First-principles data

compound  system  functional  remark  band position (harmonic approximation) [cm^-1]
α-cristobalite SiO2(101) surface with 4.9 single silanol groups per nm²  band of the umbrella of CH3 bonded to N (one mode per cell) at the reacting site after the step O-HfCl3* + MeNH2 → O-HfCl2(NHMe)* + HCl (earlier: HfCl4 binds at O-H and loses Cl as HCl), A_cell = 1.6 nm²  r2SCAN+rVV10  such values missed their lab check in r2SCAN+rVV10; the product may have lower forms  1448